compound  case  functional  remark  result
Pd-doped Ru(10-10) (one substitutional Pd in the topmost layer)  -  rev-vdW-DF2  this method missed its lab check on pure metals  E_sub (Pd replacing Ru, solid Pd and Ru as references) -0.44 eV; energy of segregation from the corresponding site 4.6 Å deep to this site (negative if favorable) -0.88 eV
SiH2I2/chlorinated rutile-TiO2(110) (Cl_t 2.6 nm⁻², Cl_br 2.6 nm⁻²)  coverage 0.87 per nm², intact  r2SCAN+rVV10  -  surface deformation energy 0.11 eV; adsorbate deformation energy 0.02 eV; interaction energy of the strained adsorbate and surface in the distortion/interaction analysis -0.94 eV; E_ads,nl (nonlocal dispersion part of the adsorption energy) -0.52 eV; change in zero-point energy upon adsorption 0.02 eV; highest adsorbate harmonic frequency 2298 1/cm
amorphous In-Ga-Zn oxide (In:Ga:Zn = 2:3:1)  Ga atom (bonded to 4 O; 3.98 Å from the defect) at interstitial H (charge -1; as H on metal; nearest metals In at 1.7 Å, Zn at 2.7 Å, Zn at 2.9 Å, Ga at 3.3 Å and Ga at 3.8 Å)  HSE06 on r2SCAN geometries  such values missed their lab check; a learned potential made the glass; usually not the lowest form at this charge; includes a lasting rearrangement of the glass  ⁷¹Ga C_Q -9.4 MHz
short-circuited W(110)/Pca2_1-Hf0.5Zr0.5O2(001)/W(110) heterostructure  8 cation planes thick, ordered alloy, bcc W strained to fit the film, single domain, polarization counted from cubic fluorite, with Sn in place of all the outermost cations at its top interface, polarized away from the top interface  LDA on r2SCAN+rVV10 geometries  not checked against measurements; an interface reacted  out-of-plane electric field Ez inside the film (negative if antiparallel to P) -1.6 MV/cm
short-circuited Mo(110)/Pca2_1-Hf0.5Zr0.5O2(001)/Mo(110) heterostructure  8 cation planes thick, ordered alloy, bcc Mo strained to fit the film, abrupt single-domain model, polarization counted from cubic fluorite, with W in place of the metal of the electrode's first plane at its top interface, at the top electrode  RPBE on r2SCAN+rVV10 geometries  the same calculation in r2SCAN+rVV10 missed its lab check; includes any change in the interface's bonding  n-type Schottky barrier for P away from the electrode relative to P toward it -0.46 eV
the aqueous reaction H2O + SiF(OH)(GeH3)2 → SiF(OH)2(GeH3) + GeH4  undissociated molecules at 1 mol/L in pure water, no explicit solvent  ωB97M-V/C-PCM//B3LYP-D4  checked against only a few measurements  Gibbs free energy of reaction at 25 °C -117.0 kJ/mol
the reaction Ir(CH2CHCH2)3* → Ir(CH2CHCH2)2(CH2CCH2)* + H* on Ir(111) precovered with 5.6 NH per nm²  1.61 nm² cell  harmonic transition-state theory on rev-vdW-DF2  this method missed its lab check on clean surfaces' barriers; the layer has a lower arrangement that the search missed; the search may have missed a lower arrangement of the layer; may be too fast, as any rise to the separated fragments isn't counted  log10(kf/s⁻¹) at 200 °C 4.7; log10(kf/s⁻¹) at 300 °C 6.0; log10(kf/s⁻¹) at 400 °C 7.0
acetic acid adsorbed on Ge(100)-(2×1), with one SH and one H on each dimer, and every SH on the same side of the row  coverage 0.78 per nm², intact  r2SCAN+rVV10  -  total Bader charge summed over the adsorbate atoms, net of nuclear charge -0.05 e; adsorption-induced vacuum level shift -0.34 eV
β-Si3N4(0001) with 6.0 NH2 and 6.0 NH per nm²  band of the antisymmetric N-H stretch of weakly hydrogen-bonded NH2 bonded to Si (one mode per cell) at the reacting site after the step N-HfCl3* + N2H4 → N-HfCl2(NHNH2)* + HCl (earlier: HfCl4 binds at N-H and loses Cl as HCl), 1.5 nm² cell  DFT-PBEsol  not checked against measurements; the product may have lower forms; rough, from few k-points  IR intensity per cell summed over both in-plane directions 110 km/mol
corundum (Al2O3)  Mo_i defect, charge +2, spin 1, about S6 symmetry, nucleus: O with 4 Al at 1.81 to 1.98 Å, 4.47 Å from the atom with the most spin, mean of 6 alike  DFT-HSE06  -  isotropic ¹⁷O HFCC -0.25 MHz; A_dip(¹⁷O) (A∥ = A_iso + 2A_dip) -0.17 MHz; electric quadrupole interaction constant eQV_zz/h of O-17 2.22 MHz; electric field gradient asymmetry parameter 0.67; spin density integrated over the atom's Voronoi cell 0.001 electrons; integrated p spin density inside the atomic PAW sphere 0.001 electrons
amorphous Ga2O3  O atom (bonded to 3 Ga at 1.82 to 1.93 Å) (the lower in coupling of 2 such), defect-free, quenched sample 7  DFT-r2SCAN  such values missed their lab check; a learned potential made the glass  oxygen-17 quadrupolar coupling C_Q 3.55 MHz; quadrupolar asymmetry parameter ηQ 0.56
oxidation of the Si-Si bond in the silicon cluster model SiHF2-SiH3 by aqueous H2O2/HF  3 further explicit waters, etchant at 1 mol/L, its parts already together, multistep oxidation  ωB97M-V/C-PCM//B3LYP-D4  this method missed its lab check; the change with temperature is unreliable  log10 of the pseudo-first-order Eyring rate constant per bond in s⁻¹ at 80 °C and 1 mol/L preassociated etchant 1.3
SiH3N(CH3)2* → SiH2N(CH3)2* + H* on Si-terminated C54-TiSi2(111) with preadsorbed CH3 at 8.8 nm⁻²  1.36 nm² cell  rev-vdW-DF2  this method missed its lab check on clean surfaces' barriers; the barrier may be far too high, as the path may not begin at the reactant's lowest pose; the surface itself rearranges; the layer rearranges into a higher form than its reference, and a lower one may exist; may include a further rebuilding of the surface; it binds differently on the clean surface  TS energy shift, covered minus clean surface, gas-referenced 1.73 eV
cubic diamond (C)  Sr_C defect, charge +1, 3 unpaired electrons, no free-carrier scattering, 1e20 defects/cm³  r2SCAN + T-matrix and Boltzmann transport  this method missed its lab check on dopants that give free carriers; leaves out scattering by the defect's spin or reorientation  mean phonon scattering rate at 4 THz due solely to defect-induced IFC changes 2.6 ns⁻¹; mean phonon scattering rate at 6 THz due solely to defect-induced IFC changes 23 ns⁻¹; mean phonon scattering rate at 8 THz due solely to defect-induced IFC changes 330 ns⁻¹; mean phonon scattering rate at 12 THz due solely to defect-induced IFC changes 240 ns⁻¹; mean phonon scattering rate at 16 THz due solely to defect-induced IFC changes 180 ns⁻¹; mean phonon scattering rate at 24 THz due solely to defect-induced IFC changes 140 ns⁻¹
In-Zn-O in the amorphous phase (In:Zn at. ratio 1:3)  O atom (bonded to 2 In and 2 Zn; 1.75 Å from the defect) at interstitial H (charge -1; as a hydroxyl; nearest metals Zn at 2.5 Å, In at 2.5 Å, Zn at 2.6 Å, In at 2.7 Å and Zn at 2.7 Å)  DFT-r2SCAN  such values missed their lab check; a learned potential made the glass; it may ionize in a larger cell; metals trap two of the electrons, and in HSE06 such forms are almost never as stable as charge +1  oxygen-17 quadrupolar coupling C_Q 2.33 MHz; quadrupolar asymmetry parameter ηQ 0.26
(111)-oriented CoSi2 with a bare surface ending in the atomic planes Si, Co, Si  Al atom (bonded to 3 N, and to Co of the surface) of intact adsorbed Al(NMe2)3, coverage 0.91 per nm²  PBEsol ΔSCF on r2SCAN+rVV10 geometries  its lab check passed, but had no case like this; its calibration, in a metal, may not carry over  EB(Al 2p3/2) (EF = 0, calibrated to one experimental line) 73.14 eV